{"formula": "C16H16N2S2", "sg": "P-1", "xc": "r²SCAN+rVV10 shifted to the HSE06 gap", "n(589 nm) at 49° from the b axis": 1.65, "n (λ = 589 nm, E at 31° to c)": 1.99, "refractive index (589 nm, nearly ⊥ bc plane)": 2.03}
{"formula": "Li2MgCdAs2", "sg": "P-4m2", "xc": "r²SCAN shifted to the HSE06 gap", "ordinary refractive index at 589 nm": 3.28, "n (E ∥ c, λ = 589 nm)": 3.32}
{"formula": "radium lanthanum cobalt sulfide RaLa2CoS5", "sg": "I4/mcm", "xc": "r²SCAN shifted to the HSE06 gap", "ordinary refractive index at 589 nm": 2.59, "n (E ∥ c, λ = 589 nm)": 2.67}
{"formula": "C12H8MnN6O5", "sg": "P-1", "xc": "r²SCAN+rVV10 shifted to the HSE06 gap", "n(589 nm) at 34° from the b axis": 1.61, "n (λ = 589 nm, E at 51° to c)": 1.90, "principal refractive index at 589 nm (12° from a)": 1.95}
{"formula": "Cs2TeF6", "sg": "P-3m1", "xc": "r²SCAN shifted to the HSE06 gap", "ordinary refractive index at 589 nm": 1.66, "n (E ∥ c, λ = 589 nm)": 1.65}
{"formula": "K3H2I", "sg": "P-3m1", "xc": "r²SCAN+rVV10 shifted to the HSE06 gap", "ordinary refractive index at 589 nm": 1.71, "n (E ∥ c, λ = 589 nm)": 1.74}
{"formula": "thallium copper cobalt chloride TlCuCoCl6", "sg": "P1", "xc": "r²SCAN+U+rVV10 shifted to the HSE06 gap", "n(589 nm) at 27° from the b axis": 2.00, "n (λ = 589 nm, E at 44° to c)": 1.99, "principal refractive index at 589 nm (20° from a)": 2.14}
{"formula": "Sr2PoO4", "sg": "Pbam", "xc": "r²SCAN shifted to the HSE06 gap", "refractive index at 589 nm for light polarized along a": 2.22, "refractive index for 589 nm light polarised parallel to the b-axis": 2.21, "n (E ∥ c, λ = 589 nm)": 2.33}
{"formula": "Ba3La2Cr2Ti3O15", "sg": "Cmmm", "xc": "r²SCAN+U shifted to the HSE06 gap", "refractive index at 589 nm for light polarized along a": 2.36, "refractive index for 589 nm light polarised parallel to the b-axis": 2.38, "n (E ∥ c, λ = 589 nm)": 2.33}
{"formula": "rubidium gadolinium manganese telluride RbGdMnTe3", "sg": "Cmcm", "xc": "r²SCAN+rVV10 shifted to the HSE06 gap", "refractive index at 589 nm for light polarized along a": 2.97, "refractive index for 589 nm light polarised parallel to the b-axis": 2.61, "n (E ∥ c, λ = 589 nm)": 3.03}
{"formula": "C36H36N2O3Zn", "sg": "C2", "xc": "r²SCAN+rVV10 shifted to the HSE06 gap", "refractive index for 589 nm light polarised parallel to the b-axis": 1.75, "principal refractive index at 589 nm (39° from a)": 1.90, "n (λ = 589 nm, E at 24° to c)": 2.39}
{"formula": "Fr2PCl5", "sg": "I4mm", "xc": "r²SCAN+rVV10 shifted to the HSE06 gap", "ordinary refractive index at 589 nm": 1.95, "n (E ∥ c, λ = 589 nm)": 1.74}